Computed values

- V₃RuTe₆ (#148): PET-OMat-S (machine-learned potential) (remark: not the ground state; doubtful: the cell and its end members may not have kept one structure) energy relative to the composition-weighted average of Ru₂Te₃ and V₂Te₃ in their R-3 forms 20.82 meV atom⁻¹
- VRuTe₃ (#148): BEEF-vdW (remark: doubtful: the cell and its end members may not have kept one structure) energy relative to the composition-weighted average of Ru₂Te₃ and V₂Te₃ in their R-3 forms -8.672 meV atom⁻¹